Crystal	Symmetry	System	Method	Remark	Result
monoclinic gallium(III) oxide	-	Al_{Ga}–F_{O} center, charge +1, Ga position with CN 6 and d(Ga–O) = 1.94–2.07 Å, plus O position with CN 3 and d(O–Ga) = 1.84–1.94 Å	DFT (r2SCAN)	such values missed their lab check	initial-state O 1s ΔBE referenced to the defect-free host (1 atom, distance to defect center 3.2 Å, algebraic minimum over 2 nonequivalent sites at that distance) 0.27 eV; initial-state O 1s core-level binding energy shift relative to the pristine crystal for an atom 3.2 Å from the defect center (higher value of 2 inequivalent site types at that distance) 0.47 eV; initial-state O 1s BE shift vs. pristine bulk (one atom, 3.8 Å from defect center) 0.55 eV; initial-state O 1s BE shift vs. pristine bulk (one atom, 4.0 Å from defect center) 0.47 eV
gaseous ZnMe(SiCl3)	-	name: methyl(trichlorosilyl)zinc	ωB97M-V//ωB97X-D3(BJ)	-	cation relaxation energy (E_relaxed − E_neutral geometry) -0.54 eV
gas-phase reaction Al(CH3CH(CH2)CH3)2(EtCp) → Al(CH3CH(CH2)CH3)(EtCp)(CH3) + CH3CHCH2	-	-	r2SCAN-D4//PBE0-D3(BJ)	not checked against measurements	298 K enthalpy of reaction 80.5 kJ/mol
bare Ru(0001)	-	tetrakis(dimethylamido)hafnium adsorbed, 1.01 nm² cell, gas at 10 Pa	transition-state theory on rev-vdW-DF2//r2SCAN+rVV10	this method missed its lab check on desorption; crowded by its periodic images	log10 of the equilibrium fractional coverage by the intact molecule at 250 °C, ignoring reactions 0.0
the transition state of the gas-phase protolysis SiHCl3 + CH3CH(CH3)OH → SiHCl2OCH(CH3)2 + HCl	-	singlet path	ωB97X-D3(BJ)	-	length of the breaking Si–Cl bond 2.60 angstrom; Si-Cl Mayer bond order (breaking bond) 0.50; length of the breaking H–O bond 1.07 angstrom; H-O Mayer bond order (breaking bond) 0.63; r(Si–O) for the bond being formed 1.75 angstrom; Mayer bond order of the forming Si-O bond 0.85
hydroxylated (-111) surface of monoclinic HfO2 with 2.3 terminal and 2.3 bridging OH groups per nm²	-	N atom (in C6H18N3Zr; bonded to 2 C and Zr, and to Hf of the surface; one of 2 alike) of reacted Zr(NMe2)4 (split into C6H18N3Zr (on Hf and O) and C2H7N (with H from the slab, with no bond to the surface)), adsorption density 0.76 nm⁻²	r2SCAN+rVV10	other products may be lower	d(N–C) 1.47 angstrom; d(N–Zr) 2.19 angstrom; N–Hf bond length to the surface 2.35 angstrom; height above the topmost non-hydrogen atom of the adsorbate-free surface 0.6 angstrom
H⁺ ejection from gaseous CH3CF=CH2 under electron impact (products: CH2CFCH2 + H⁺ + 2 e⁻)	-	parent molecule: 2-fluoropropene	PBE0-D3(BJ)//ωB97X-D3(BJ)	-	thermodynamic threshold energy at 0 K 17.25 eV
Hf0.5Zr0.5O2 (Pca2₁) doped with Ge at 6.25% of the cation sublattice	-	Hf15Zr15Ge2O64 SQS (one configuration), (001) film, in-plane strain -2% biaxial, single domain, long axis labelled 1, polarization axis labelled 3 with its sense taken from the fluorite parent	DFT-PBEsol	not checked against measurements	elastic tensor component C11 402 GPa; elastic tensor component C22 385 GPa; elastic tensor component C33 405 GPa; elastic tensor component C23 146 GPa; elastic tensor component C13 125 GPa; elastic tensor component C12 176 GPa
gas-phase reaction HCl + cyclo[CH2SiH2CH2SiH2] → CH3SiH2CH2SiH2Cl	-	second reactant: a molecular model of a carbosilane ring of two Si; surface modeled: a low-k organosilicate	CCSD(T)//ωB97X-D3(BJ)	not checked against measurements	activation enthalpy ΔH‡ at 298 K for the singlet pathway from isolated reactants 120.3 kJ/mol
amorphous In-Ga-Zn oxide (In:Ga:Zn = 1:3:2)	-	In atom (bonded to 5 O; 3.90 Å from the defect) at interstitial H (charge -1; as H on metal; nearest metals In at 1.7 Å, Zn at 1.9 Å, Ga at 2.3 Å, Ga at 2.9 Å and In at 3.3 Å)	HSE06 on r2SCAN geometries	such values missed their lab check, which had only other elements; a learned potential made the glass; usually not the lowest form at this charge; the sign means little, as η is near 1	¹¹⁵In quadrupolar coupling constant C_Q -210 MHz
Si0.5Ge0.5(100)-(2×1), with one H on each dimer atom	-	reaction Ge-H* + aniline → Ge-NHPh* + H2, 1.22 nm² cell, gas at 10 Pa	transition-state theory on r2SCAN+rVV10	this method missed its lab check on sticking probabilities; from a constrained structure, not a true saddle; one random arrangement of the alloy; with estimated vibrations	log10 of the prefactor of the reaction from the adsorbed state in s⁻¹ at 250 °C 11.2; log10 of the rate constant from the adsorbed state in s⁻¹ at 250 °C -7.5
O-terminated TiN(111) (1 ML of O on the sites of the next N layer, with H on one third of the O atoms)	-	C atom (in C6H19N2Si, which has no bond to the surface; bonded to 3 H and Si; C-Si 1.84 Å) of reacted SiMe2(NMe2)2 (turned into C6H19N2Si (with H from the slab, with no bond to the surface)), adsorption density 1.08 nm⁻²	r2SCAN+rVV10	an idealized termination; other products may be lower	d(C–H) 1.09 angstrom; height above the topmost non-hydrogen atom of the adsorbate-free surface 2.8 angstrom
the aqueous cleavage of the Ge-F bond of [GeF5-F]²⁻ by OH⁻	-	3 further explicit waters, etchant at 1 mol/L, dissociative path	ωB97M-V/C-PCM//B3LYP-D4	this method missed its lab check; no saddle was found, so a constrained structure stands in for it; continuum solvation is poor at so high a charge	Gibbs energy of the first transition state relative to the separated reactants (Ge-F breaks, 25 °C) 156.3 kJ/mol; free energy of the second transition state (Ge–O bond formation and hydrogen transfer) with respect to the isolated reactants at 25 °C 148.8 kJ/mol
non-crystalline Si3N4 with 4.3 surface NH2 and 4.3 surface NH per square nanometer	-	full inhibitor layer of butanoic acid (bound by nPrCOOH + NH2* → C4H7O2* + NH3), 1.16 nm² slab cell, inhibitor loading 4.3 molecules/nm²	r2SCAN+rVV10	this method missed its lab check on layers' densities and losses; one patch of a glass that a learned potential made; the slab has a lower form	average ΔE of reaction per molecule -0.67 eV; reaction energy for returning the most weakly bound molecule to the layer -0.59 eV
hydroxylated wurtzite ZnO(0001), with 5.6 bridging OH per nm²	-	reaction O-ZnEt* + N2O → O-Zn(OEt)* + N2 (oxidant's insertion; following O-H* + ZnEt2 → O-ZnEt* + C2H6; the grafted Zn is bonded to one O and one OH of the surface), 1.08 nm² cell	ωB97M-V//r2SCAN+rVV10	not checked against measurements; the polar slab has an unscreened field	adsorption energy prior to reaction, negative for binding -0.37 eV; reaction energy after desorption of the gaseous product, relative to the separated reactants -3.29 eV; energy change from separated reactants to products still adsorbed on the surface -3.48 eV; energy needed to release the adsorbed product into the gas phase 0.19 eV
splitting of Rh(CH2CHCH)(CO)2* into Rh(CO)2* and CH2CHCH* on the (111) face of rhodium with preadsorbed oxygen at 9.9 × 10¹⁴ cm⁻²	-	lateral cell area: 1.01 nm²	r2SCAN+rVV10//rev-vdW-DF2	the same calculation in rev-vdW-DF2 missed its lab check on clean surfaces' barriers; the layer rearranges into a higher form than its reference, and a lower one may exist; the search may have missed a lower arrangement of the layer; the slab's lower magnetic state isn't used	barrier height from the adsorbed reactant to the transition state 1.60 eV; Ea of the reverse step, with the products adsorbed apart as the reference 1.67 eV
two-atom system of uncharged Cr and Ga in free space	-	lowest state found, E(AB) − E(A) − E(B)	scalar-relativistic ωB97M-V	not checked against measurements	two-body interaction energy at 2 Å separation 0.699 eV; two-body interaction energy at 2.2 Å separation -0.510 eV; two-body interaction energy at 2.4 Å separation -1.019 eV
4H-silicon carbide	P63mc, #186	Cl_{C}–N_{i} center, 4H polytype, charge 0, Cs symmetry, atom: the defect's N, with 3 Si as neighbours	DFT (r2SCAN)	-	on-site force constant along the stiffest axis (all other atoms fixed) 55.8 eV/Å²; self-force constant along the middle principal axis with the rest of the lattice frozen 24.8 eV/Å²; on-site IFC (softest axis, other atoms fixed) 12.0 eV/Å²
Rh_3 on Si(100)-(2×1) fully terminated by H at one H per dimer atom	-	lowest energy found, reactions with the surface allowed	DFT-PBEsol	the same calculation in r2SCAN+rVV10 missed its lab check; an atom lies within the surface; it reacts with the surface, and a lower structure may well be missing	energy released per atom when isolated adatoms aggregate into the cluster (positive if exothermic) 0.39 eV; ΔE per atom relative to bulk metal 0.29 eV; Eb/n relative to isolated gas-phase atoms (positive = bound) 6.38 eV
gaseous TiCl2Br	-	name: bromodichlorotitanium	ωB97M-V without VV10//ωB97X-D3(BJ)	not checked against measurements	static isotropic electronic polarizability α_iso 12.6 Å³
CH3OH adsorbed on the (100) facet of RuAl with Al as the terminating layer	-	-	r2SCAN+rVV10//rev-vdW-DF2	the same calculation in rev-vdW-DF2 missed its lab check on binding energies	harmonic Gibbs free energy of adsorption at 10 Pa and 200 °C 0.34 eV; harmonic Gibbs free energy of adsorption at 10 Pa and 300 °C 0.57 eV; harmonic Gibbs free energy of adsorption at 10 Pa and 400 °C 0.81 eV
Mg_i in amorphous In2O3	-	EF at midgap	PBEsol on r2SCAN geometries	not checked against measurements; a learned potential made the glass	stable charge state q 2 e
vanadium on W's site in free-standing monolayer WSe2 (2H) under 4% biaxial tension	-	-	hybrid DFT (HSE06)	-	stable charge state, max. 0.00 e; q_min (stable charge states) -1 e
coincidence interface of B20 CoSi(001) with Ta-terminated WC-type TaN(0001)	-	coincidence-site match of 8:21 surface cells, θ = 0°, TaN strain -0.5%, -1.5%	DFT (r2SCAN)	this method missed its lab check; an idealized interface; the interface was relaxed in a higher electronic state; its electronic or magnetic state is unsure	W_adh 4.14 J m-2